- Cd4SSe2Te [R3m], neutral missing Cd atom (next to 3 S and 1 Se), 32-atom supercell: r2SCAN mean outward shift of the defect site's first shell of neighbours -0.040 Å, largest shift of a host atom 0.283 Å
- NiPd2Pt2Fe4 [C2/m], (100) surface plane, t_film = 16.1 Å: PBEsol work function 4.6 eV
- Ag2SiTe3 [Imm2], (010) surface, 12.9 Å film: PET-OMat-S (machine-learned potential) surface energy 0.1 J/m²
- cubic indium nitride: HSE03 calculated widest gap near the Fermi level 0.342 eV, calculated gap between filled and empty levels 0.342 eV; vs experiment: band gap = 0.61 eV (zincblende, direct)
- Cu2TlCsCl4 [I222]: PBEsol (remark: without LO-TO splitting) highest zone-center phonon 394 cm⁻¹
- Sn2CuAu3Ag5 [Cm]: PET-OMat-S (machine-learned potential) shear modulus (Hill average) 12.22 GPa, Young's modulus (Hill average) 34.76 GPa, highest zone-centre vibration of the computed cell 162.5 cm⁻¹, Poisson's ratio (Hill average) 0.422, longitudinal speed of sound in a polycrystal 2.853 km/s, transverse speed of sound in a polycrystal 1.048 km/s
- Zn3AuSr2 [Fmmm]: r2SCAN lattice constant a 8.498 Å, lattice constant b 9.034 Å, lattice constant c 15.62 Å
- LaPtPdIn [P-6m2], Ag substituting for Pt, 1 in 8: r2SCAN+rVV10 density of states within about 0.4 eV of the Fermi level 0.479 states/eV per atom